Relaxed structures from a DFT study of P on B's site at the As core of the 30° Shockley partial in BAs (F-43m)

They can include metastable forms and reference structures, such as a clean host or a free molecule. Learned potentials proposed many of the starting structures, and made any amorphous part.

The defect in the dipole's cell (As288B287P, charge +2), relaxed in r2SCAN:
576
Lattice="18.0959 -16.6167 0.8433 17.1672 16.6167 -0.6945 0 0 13.5337" pbc="T T T"
As 10.564 7.984 -0.266
B 12.544 8.646 -0.167
B 24.259 8.634 -0.211
B 14.598 3.11 -0.053
As 14.537 5.181 -0.111
As 20.402 5.177 -0.091
B 16.492 5.868 -0.09
B 22.34 5.874 -0.137
As 16.469 7.939 -0.103
As 22.319 7.934 -0.147
B 18.424 8.623 -0.099
As 12.549 10.73 -0.147
As 18.425 10.693 -0.076
B 14.528 11.401 -0.085
B 20.377 11.377 -0.096
As 18.516 2.413 -0.018
B 20.449 3.11 -0.045
As 20.396 13.446 -0.04
As 14.571 13.476 -0.017
B 16.546 14.167 0.007
As 16.669 -0.354 0.09
B 12.81 0.327 0.082
B 18.597 0.342 0.069
B 22.655 -2.405 0.223
As 10.92 -0.399 0.158
B 10.941 -2.483 0.258
As 24.706 -5.841 0.378
B 9.05 -5.305 0.401
As 9.052 -3.284 0.398
As 26.687 -3.012 0.421
As 7.09 -5.941 0.498
B 26.682 -5.125 0.471
B 5.171 -2.491 0.61
B 28.708 -2.372 0.774
As 5.21 -0.396 0.755
B 3.333 0.344 0.829
As 34.769 -0.356 0.971
B 32.855 0.354 1.017
As 3.507 2.431 1.011
B 5.51 3.121 1.095
As 5.578 5.202 1.149
As 28.853 -0.294 1.155
B 29.113 3.185 1.295
As 29.138 5.233 1.323
B 7.559 5.886 1.346
B 25.253 5.91 1.443
B 9.569 8.673 1.396
As 27.181 2.522 1.487
As 11.58 5.186 1.51
As 23.323 5.193 1.542
As 13.525 7.953 1.544
As 25.24 7.957 1.451
As 21.438 2.421 1.647
B 11.685 3.108 1.591
B 23.362 3.127 1.584
As 17.477 5.176 1.612
B 13.546 5.874 1.561
B 19.422 5.865 1.601
As 19.399 7.931 1.589
B 15.49 8.633 1.585
B 21.345 8.618 1.558
As 15.496 10.708 1.609
As 21.342 10.679 1.577
B 17.46 11.392 1.626
B 21.535 0.35 1.73
As 9.805 2.294 1.724
As 15.59 2.411 1.667
B 17.531 3.106 1.662
As 17.496 13.466 1.688
B 19.454 14.158 1.679
B 17.743 -13.471 1.844
As 8.091 -0.569 1.763
As 13.759 -0.367 1.809
As 19.604 -0.348 1.762
As 25.398 -0.293 1.753
B 9.931 0.255 1.845
B 15.686 0.341 1.773
As 15.786 -14.172 1.853
As 17.791 -11.4 1.905
B 19.752 -10.708 1.922
As 19.773 -8.633 1.948
B 15.863 -7.944 1.945
As 15.85 -5.878 1.934
B 17.796 -5.184 1.922
As 17.754 -3.114 1.874
B 13.842 -2.437 1.889
B 19.697 -2.419 1.871
B 13.912 -10.698 1.957
As 13.918 -8.637 1.976
B 21.737 -7.944 1.99
As 21.734 -5.866 1.973
B 11.946 -5.217 1.991
B 23.696 -5.167 2.036
As 11.919 -3.151 1.954
As 23.666 -3.088 1.965
B 25.62 -2.355 2.022
As 25.687 -8.626 2.145
B 10.022 -7.983 2.077
As 10.015 -5.934 2.085
B 8.069 -2.576 2.082
As 27.679 -5.843 2.209
B 6.119 -5.261 2.215
B 27.167 0.57 2.174
As 6.129 -3.21 2.254
B 29.667 -5.188 2.378
B 6.344 0.311 2.413
As 29.706 -3.108 2.451
B 31.711 -2.439 2.526
As 2.374 -0.365 2.505
B 0.459 0.349 2.55
As 31.902 -0.354 2.695
B 30.026 0.35 2.776
As 6.551 2.377 2.758
As 30.078 2.453 2.927
B 28.168 5.921 3.035
B 8.571 3.039 3.135
B 26.209 3.286 3.139
As 8.586 5.151 3.064
As 26.207 5.289 3.132
As 10.557 7.962 3.122
B 10.562 5.863 3.16
B 22.346 5.872 3.246
As 22.322 7.933 3.237
B 12.533 8.643 3.22
B 24.267 8.622 3.172
As 12.545 10.728 3.241
As 12.659 2.394 3.342
As 24.327 2.458 3.279
B 14.603 3.107 3.339
B 20.456 3.108 3.337
As 14.535 5.18 3.277
As 20.407 5.176 3.291
B 16.49 5.867 3.295
As 16.469 7.939 3.281
B 18.425 8.625 3.284
As 18.429 10.696 3.306
B 14.522 11.402 3.304
B 20.384 11.382 3.286
As 20.414 13.454 3.339
B 18.619 0.343 3.448
B 24.362 0.368 3.392
As 18.523 2.413 3.365
As 14.563 13.477 3.374
B 16.538 14.167 3.397
As 18.689 -14.177 3.525
As 16.688 -0.352 3.47
As 22.478 -0.335 3.46
B 12.756 0.323 3.491
B 14.845 -13.463 3.573
B 20.661 -13.472 3.556
As 14.877 -11.396 3.628
As 20.723 -11.4 3.615
B 16.826 -10.705 3.608
As 16.839 -8.635 3.632
B 18.792 -7.944 3.635
As 18.782 -5.872 3.623
B 14.869 -5.192 3.626
B 20.736 -5.182 3.645
As 14.831 -3.125 3.582
As 20.694 -3.111 3.589
B 16.765 -2.424 3.554
B 22.641 -2.405 3.611
As 10.834 -0.426 3.592
B 22.7 -10.717 3.679
As 11.004 -8.652 3.745
As 22.726 -8.632 3.698
B 12.943 -7.953 3.68
As 12.932 -5.893 3.672
B 10.933 -2.481 3.655
B 24.697 -7.938 3.805
As 24.709 -5.843 3.763
B 9.027 -5.245 3.791
As 9.016 -3.179 3.794
As 26.702 -3.026 3.799
As 7.089 -5.939 3.884
B 26.688 -5.132 3.854
B 5.204 -2.483 3.989
B 27.229 0.566 3.998
B 28.736 -2.389 4.137
As 5.335 -0.396 4.102
B 3.409 0.341 4.18
As 34.745 -0.356 4.38
As 28.986 -0.317 4.416
B 32.824 0.352 4.431
As 3.552 2.428 4.377
B 5.553 3.111 4.446
As 5.594 5.192 4.529
B 29.132 3.193 4.645
As 27.213 2.514 4.718
As 29.143 5.238 4.696
B 7.576 5.862 4.701
B 9.565 8.669 4.777
As 9.637 2.349 4.922
As 11.566 5.17 4.888
As 23.321 5.194 4.934
B 13.534 5.867 4.946
B 25.251 5.913 4.856
As 13.52 7.946 4.926
As 25.239 7.958 4.854
B 21.344 8.616 4.941
As 25.525 -0.278 5.013
As 21.434 2.421 5.04
B 11.607 3.088 4.964
B 17.533 3.106 5.045
B 23.357 3.129 4.975
As 17.477 5.176 4.995
B 19.422 5.864 4.983
As 19.398 7.931 4.971
B 15.487 8.629 4.967
As 15.498 10.704 4.991
As 21.338 10.677 4.961
B 17.462 11.391 5.008
B 15.698 0.34 5.144
B 21.515 0.35 5.139
As 15.594 2.411 5.052
As 17.501 13.464 5.066
B 19.461 14.159 5.055
As 15.779 -14.173 5.245
B 17.738 -13.471 5.234
As 13.777 -0.368 5.178
As 19.593 -0.349 5.165
As 17.789 -11.399 5.29
B 13.915 -10.695 5.337
B 19.752 -10.705 5.307
As 19.774 -8.631 5.332
B 15.864 -7.943 5.329
As 15.85 -5.877 5.319
B 17.795 -5.184 5.307
As 11.925 -3.157 5.336
As 17.752 -3.114 5.26
As 23.679 -3.076 5.344
B 13.846 -2.438 5.268
B 19.694 -2.42 5.258
B 9.799 0.29 5.259
As 13.92 -8.635 5.359
B 21.738 -7.942 5.374
As 21.738 -5.862 5.356
B 11.949 -5.22 5.372
B 23.703 -5.16 5.418
B 25.645 -2.342 5.386
As 25.694 -8.652 5.522
B 10.023 -7.985 5.451
As 10.018 -5.938 5.451
B 8.042 -2.568 5.548
As 27.675 -5.846 5.595
B 6.113 -5.265 5.601
As 6.115 -3.216 5.65
B 29.659 -5.184 5.767
As 29.693 -3.099 5.846
B 6.233 0.333 5.849
B 31.69 -2.432 5.918
As 8.033 -0.566 5.913
As 2.41 -0.364 5.86
B 0.493 0.35 5.913
As 31.804 -0.341 6.109
B 29.855 0.384 6.198
As 6.523 2.396 6.152
As 30.028 2.465 6.317
As 8.573 5.147 6.441
B 28.173 5.908 6.417
B 8.555 3.041 6.486
B 26.27 3.116 6.511
As 26.242 5.198 6.509
B 10.553 5.859 6.537
As 10.555 7.957 6.501
B 22.34 5.874 6.63
As 22.319 7.934 6.62
B 12.531 8.639 6.6
B 24.259 8.634 6.555
As 12.547 10.723 6.62
B 24.513 0.381 6.74
As 12.641 2.402 6.695
As 24.35 2.44 6.655
B 14.588 3.109 6.716
B 20.45 3.11 6.722
As 14.534 5.18 6.657
As 20.402 5.177 6.676
B 16.489 5.867 6.678
As 16.468 7.939 6.664
B 18.423 8.624 6.668
As 18.425 10.694 6.69
B 14.524 11.399 6.682
B 20.378 11.379 6.67
As 20.4 13.449 6.724
As 14.57 13.474 6.749
As 22.56 -0.335 6.821
B 12.804 0.331 6.849
B 18.598 0.342 6.836
As 18.516 2.413 6.751
B 16.545 14.166 6.773
As 18.706 -14.176 6.899
B 20.679 -13.475 6.92
B 16.76 -2.425 6.939
As 10.912 -0.394 6.926
As 16.67 -0.354 6.859
B 14.821 -13.469 6.96
As 14.868 -11.399 7.012
As 20.73 -11.402 6.992
B 16.821 -10.707 6.991
As 16.837 -8.635 7.015
B 18.791 -7.943 7.018
As 18.784 -5.871 7.006
B 14.865 -5.193 7.011
B 20.739 -5.179 7.027
As 14.827 -3.125 6.968
As 20.701 -3.105 6.969
B 10.941 -2.479 7.027
B 22.654 -2.404 6.99
B 22.705 -10.72 7.053
As 10.998 -8.653 7.129
As 22.729 -8.635 7.078
B 12.941 -7.957 7.065
As 12.927 -5.896 7.058
As 24.708 -5.847 7.144
B 24.701 -7.945 7.177
B 9.051 -5.307 7.169
B 26.682 -5.126 7.238
As 9.053 -3.288 7.165
As 26.687 -3.014 7.188
As 7.09 -5.942 7.265
B 5.174 -2.48 7.372
B 28.708 -2.373 7.541
As 5.22 -0.377 7.502
B 3.338 0.35 7.59
As 34.769 -0.356 7.735
B 32.854 0.354 7.783
As 3.535 2.434 7.763
B 5.538 3.118 7.83
As 28.853 -0.294 7.922
As 5.587 5.196 7.914
B 29.113 3.185 8.062
As 29.137 5.233 8.09
B 7.57 5.866 8.076
B 25.253 5.91 8.211
As 25.24 7.957 8.218
B 9.565 8.668 8.155
As 9.653 2.363 8.253
As 27.18 2.522 8.254
B 11.612 3.098 8.335
As 11.57 5.176 8.261
As 23.323 5.193 8.309
B 13.535 5.87 8.327
As 13.52 7.949 8.308
B 21.345 8.618 8.324
As 21.341 10.679 8.342
As 15.587 2.412 8.431
As 21.438 2.421 8.414
B 17.529 3.106 8.429
B 23.363 3.127 8.35
As 17.476 5.175 8.379
B 19.422 5.864 8.367
As 19.399 7.931 8.355
B 15.486 8.631 8.351
As 15.495 10.706 8.375
B 17.458 11.391 8.392
B 19.453 14.157 8.442
As 8.091 -0.57 8.514
As 19.604 -0.349 8.53
As 25.398 -0.293 8.52
B 15.685 0.341 8.54
B 21.535 0.35 8.497
As 17.495 13.465 8.453
As 15.785 -14.173 8.618
B 17.742 -13.471 8.605
As 17.754 -3.114 8.641
B 19.698 -2.419 8.637
As 13.757 -0.365 8.572
B 9.901 0.309 8.579
As 17.791 -11.4 8.67
B 13.912 -10.699 8.724
B 19.752 -10.707 8.684
As 13.918 -8.638 8.743
As 19.773 -8.633 8.713
B 15.863 -7.945 8.712
As 15.851 -5.878 8.701
As 21.734 -5.865 8.738
B 17.796 -5.184 8.689
As 11.918 -3.152 8.718
As 23.666 -3.088 8.731
B 13.841 -2.436 8.655
B 10.023 -7.983 8.846
B 21.736 -7.943 8.752
B 11.946 -5.217 8.759
B 23.696 -5.167 8.799
B 8.067 -2.575 8.847
B 25.619 -2.355 8.788
As 25.692 -8.65 8.901
As 10.016 -5.935 8.853
B 27.167 0.57 8.941
As 27.678 -5.848 8.974
B 6.118 -5.261 8.979
As 6.128 -3.21 9.014
B 29.665 -5.19 9.143
As 29.706 -3.11 9.217
B 6.34 0.308 9.171
B 31.71 -2.439 9.293
As 2.374 -0.366 9.261
B 0.458 0.349 9.314
As 31.903 -0.354 9.461
B 30.026 0.35 9.542
As 6.537 2.379 9.51
As 30.078 2.453 9.694
B 8.548 3.048 9.818
As 8.579 5.154 9.809
B 28.168 5.921 9.803
B 26.209 3.286 9.906
As 26.208 5.289 9.899
B 10.557 5.862 9.914
As 10.556 7.961 9.882
B 24.267 8.623 9.939
As 24.327 2.458 10.046
As 14.533 5.179 10.038
B 22.346 5.872 10.013
As 16.469 7.939 10.046
As 22.322 7.933 10.003
B 12.532 8.642 9.984
As 12.545 10.728 10.006
As 12.642 2.399 10.066
As 18.522 2.414 10.131
B 14.591 3.107 10.098
B 20.456 3.108 10.104
As 20.407 5.176 10.058
B 16.489 5.867 10.061
B 18.424 8.624 10.051
As 18.427 10.695 10.072
B 14.522 11.401 10.07
B 20.382 11.38 10.052
As 14.563 13.477 10.14
As 20.41 13.45 10.104
As 16.687 -0.352 10.236
As 22.478 -0.335 10.227
B 18.618 0.343 10.214
B 24.362 0.369 10.159
B 16.538 14.167 10.163
As 18.686 -14.177 10.285
B 14.845 -13.464 10.339
B 20.656 -13.471 10.294
As 14.831 -3.124 10.348
B 16.765 -2.423 10.321
As 10.824 -0.412 10.315
B 12.751 0.329 10.252
As 14.877 -11.396 10.394
As 20.721 -11.398 10.376
B 16.826 -10.705 10.373
B 22.696 -10.711 10.43
As 16.839 -8.635 10.398
B 12.944 -7.953 10.447
B 18.792 -7.944 10.401
As 12.932 -5.893 10.439
As 18.782 -5.872 10.39
B 14.869 -5.191 10.393
B 20.736 -5.182 10.41
As 20.694 -3.111 10.355
B 10.928 -2.473 10.412
B 22.641 -2.405 10.377
As 11.004 -8.652 10.512
As 22.724 -8.629 10.46
B 24.696 -7.938 10.55
As 24.709 -5.842 10.525
As 7.088 -5.938 10.649
B 9.026 -5.242 10.559
B 26.687 -5.131 10.616
As 9.013 -3.175 10.556
As 26.702 -3.026 10.564
B 5.199 -2.494 10.749
As 5.321 -0.413 10.846
B 27.229 0.566 10.765
B 28.736 -2.389 10.902
B 3.399 0.335 10.942
As 34.745 -0.356 11.146
As 3.511 2.423 11.129
As 28.986 -0.317 11.183
B 32.825 0.352 11.197
B 5.499 3.127 11.154
As 5.575 5.205 11.289
B 29.133 3.193 11.412
B 7.557 5.886 11.427
As 9.703 2.302 11.529
As 27.213 2.514 11.484
As 29.144 5.237 11.463
B 9.568 8.675 11.537
As 11.571 5.178 11.64
B 25.251 5.913 11.623
As 25.239 7.959 11.621
B 11.641 3.098 11.723
B 23.357 3.129 11.742
As 23.321 5.194 11.701
B 13.54 5.869 11.711
B 19.423 5.864 11.749
As 13.523 7.948 11.689
As 19.398 7.931 11.737
B 15.49 8.63 11.734
B 21.344 8.616 11.707
As 21.338 10.677 11.728
As 25.525 -0.278 11.78
As 15.591 2.412 11.811
As 21.434 2.421 11.806
B 17.531 3.106 11.81
As 17.477 5.176 11.761
As 15.498 10.704 11.757
B 17.462 11.39 11.774
As 17.5 13.463 11.833
B 19.461 14.155 11.822
As 13.775 -0.365 11.936
As 19.592 -0.349 11.932
B 15.696 0.341 11.91
B 21.515 0.35 11.905
As 15.778 -14.173 12.011
B 17.737 -13.471 11.997
As 17.752 -3.114 12.026
B 13.845 -2.436 12.033
B 19.694 -2.42 12.024
B 9.806 0.268 12.016
As 17.788 -11.399 12.056
B 13.916 -10.695 12.104
B 19.751 -10.706 12.071
As 13.92 -8.635 12.126
As 19.773 -8.631 12.097
B 15.864 -7.943 12.096
B 21.738 -7.94 12.138
As 15.85 -5.877 12.086
As 21.737 -5.861 12.122
B 11.948 -5.217 12.137
B 17.795 -5.184 12.074
As 11.922 -3.152 12.095
As 23.679 -3.076 12.109
B 10.023 -7.984 12.218
As 10.017 -5.936 12.216
B 23.703 -5.16 12.181
B 25.645 -2.343 12.151
As 25.688 -8.625 12.279
B 8.039 -2.563 12.313
As 27.675 -5.839 12.359
B 6.113 -5.265 12.368
As 6.112 -3.216 12.415
B 29.661 -5.182 12.532
As 29.694 -3.097 12.613
As 2.406 -0.368 12.628
B 6.191 0.285 12.606
B 31.691 -2.432 12.685
As 8.027 -0.556 12.686
B 0.491 0.349 12.681
As 31.805 -0.34 12.876
As 6.28 2.335 12.873
B 29.855 0.384 12.965
As 30.029 2.465 13.084
As 8.574 5.347 13.199
B 28.174 5.908 13.184
P 8.53 3.009 13.317
B 26.27 3.116 13.278
As 26.242 5.198 13.276
B 10.594 5.881 13.304
As 24.35 2.44 13.421
B 24.513 0.381 13.507
As 12.656 2.396 13.46
As 22.56 -0.336 13.587
As 18.697 -14.176 13.668
B 14.822 -13.47 13.727
B 20.668 -13.475 13.689
As 14.826 -3.124 13.733
As 20.701 -3.106 13.736
B 16.759 -2.424 13.705
As 14.868 -11.399 13.779
As 20.723 -11.401 13.76
B 16.822 -10.707 13.759
B 22.698 -10.716 13.82
As 16.838 -8.636 13.782
As 22.725 -8.631 13.846
B 12.941 -7.956 13.831
B 18.792 -7.943 13.786
As 12.927 -5.894 13.823
As 18.784 -5.871 13.773
B 14.865 -5.192 13.777
B 20.739 -5.179 13.794
As 10.998 -8.653 13.895
B 24.697 -7.939 13.944
